Mg2SrTe3 [P-3m1] by optB88-vdW -> mean electron mass 0.26 electron masses
C18H4Cl4As4S4 [P-1], under uniaxial strain of -1.5% in the [001] direction by HSE06+D3(BJ) -> mean electron mass 3.06 electron masses
Ge3Si3N8 [R3], under uniaxial strain of -3% in the [0001] direction by GLLB-SC -> mean electron mass 0.37 electron masses
CdF2 [Pnma] by GLLB-SC -> mean electron mass 0.44 electron masses [experimental value: CdF2 (Fm-3m): electron mass = 0.4 m_e]
SnHfO4 [Pm] by r²SCAN (remark: doubtful: the cells may differ in a second way, such as a distortion that only some of them made, so their differences needn't come from the stated change) -> mean electron mass 0.33 electron masses
gahnite (Al2ZnO4), +1.5% shear, axes [001] and [110] by LDA -> mean electron mass 0.35 electron masses
C4H16B5NO11 [P1], (001)-plane biaxial strain: +0.75% by r2SCAN+D3(BJ) (remark: doubtful: the cell isn't fully relaxed) -> mean electron mass 0.71 electron masses
C3IN [P21/m], pressurized to 3 GPa by GLLB-SC -> mean electron mass 0.71 electron masses
Zn3BeS3Se [Cm] by GGA-PBEsol -> mean electron mass 0.20 electron masses
Ga2TeSe [P-3m1] by r²SCAN (remark: doubtful) -> mean electron mass 0.14 electron masses
Y2Si2Se7 [C2/m] by mBJ -> mean electron mass 0.36 electron masses
low cristobalite (SiO2) by GGA-PBEsol -> mean electron mass 0.54 electron masses [experimental value: SiO2 (amorphous): electron mass = 0.5 m_e (film, tunnelling effective mass, thermally grown thin oxide, Fowler-Nordheim tunnelling)]
HgCd2Mg2Te5 [Cm], (001)-plane biaxial strain: -2% by r²SCAN -> mean electron mass 0.13 electron masses
Au2AgCsSe2 [C2/m], (001)-plane biaxial strain: +1.6% by HSE06 -> mean electron mass 0.39 electron masses
Al2Ga2NP3 [Cm] by TPSS -> mean electron mass 0.33 electron masses
pyrite-type SiN2, (001)-plane biaxial strain: +1.2% by optB86b-vdW -> mean electron mass 0.65 electron masses
ZnCu2SiS2Se2 [Fmm2], pressurized to 8 GPa by GGA-PBEsol -> mean electron mass 0.18 electron masses
GeSeO [P31] by r²SCAN -> mean electron mass 0.37 electron masses
tellurite (TeO2), (001)-plane biaxial strain: -4.5% by AK13 -> mean electron mass 0.60 electron masses
CdPb3Se2Te2 [R-3m], (11-20)-plane biaxial strain: +0.75% by r²SCAN -> mean electron mass 0.17 electron masses
MgSrBaS2I2 [Cmmm] by GGA-PBEsol -> mean electron mass 0.44 electron masses
MoW3S8 [Imm2] by GFN1-xTB (tight binding) (remark: doubtful: it relaxed to a cell whose proportions differ from the given one's by over 8%) -> mean electron mass 0.82 electron masses
SnBaS3 [Cmcm] by HSE12+SOC -> mean electron mass 0.21 electron masses
Hg8Te3Se5 [Cm] by HSE06 -> mean electron mass 0.08 electron masses
scheelite-type MoBaO4 [I41/a], +3% [100] uniaxial strain, lateral dimensions fixed by r²SCAN (remark: doubtful) -> mean electron mass 2.41 electron masses
rutile SnO2 [P42/mnm], (100)-plane biaxial strain: -2.25% by LDA -> mean electron mass 0.21 electron masses [experimental value: unstrained SnO2 (P42/mnm): electron mass = 0.3 m_e (density-of-states)]
BiOI, sheet, strained +0.75% along both in-plane axes by rSCAN -> mean electron mass 0.19 electron masses
Al7InAs8 [Pmm2] by HSE06 (remark: doubtful) -> mean electron mass 0.31 electron masses
gamma-WO3, +1.5% shear, axes [010] and [001] by HSE06 -> mean electron mass 0.41 electron masses [experimental value: unstrained WO3 (P21/c): electron mass = 0.9 m_e (298 K, approximate value)]
HfAg2Cs2Se4 [C222] by LMBJ -> mean electron mass 0.66 electron masses
AuLi3I4 [Amm2], in the Li3AgI4 lattice by vdW-DF3-opt1 -> mean electron mass 0.24 electron masses
Ti2PbSnO6 [Amm2] by GGA-PBEsol -> mean electron mass 0.88 electron masses